DFT results

| Compound | System | Theory | Remark | Result |
|---|---|---|---|---|
| amorphous InGaZnO4 | O atom (bonded to 2 Ga and 1 Zn; 2.23 Å from the defect) at interstitial H (charge -1; as a hydroxyl; nearest metals Zn at 2.3 Å, Zn at 2.5 Å, Zn at 2.6 Å, In at 2.7 Å and Ga at 3.3 Å) | HSE06 on r2SCAN geometries | such values missed their lab check; a learned potential made the glass; it may ionize in a larger cell; metals trap two of the electrons, and in HSE06 such forms are almost never as stable as charge +1 | quadrupole coupling C_Q of ¹⁷O 4.64 MHz |
| am-Al2O3 with a surface F concentration of 7.2 at./nm² | F atom (bonded to Mo, and to Al of the surface) of intact adsorbed MoF6, coverage 0.90 per nm² | r2SCAN ΔSCF on r2SCAN+rVV10 geometries | its lab check passed, but had no case like this; one small patch, and a learned potential made the glass; the surface is metastable, as it has a lower form; at best metastable, as a reacted form is lower; less sure, as electrons probably drifted into a level that the hole pulls down | core-level F 1s binding energy (from the vacuum level of the adsorbate-free surface, calibrated to one measured line) 693.84 eV |